Calculated properties

Formula  System  Method  Remark  Number of free electrons per dopant atom
SnO2 (tetragonal, P42/mnm) with 6.25% Ta occupancy of the Sn site (1.7×10²¹ cm⁻³)  neutral dopants in a periodic supercell, undoped r2SCAN lattice parameters, without SOC  HSE06 on r²SCAN geometries  not checked against measurements; one dopant per cell can't show mixed charge states  1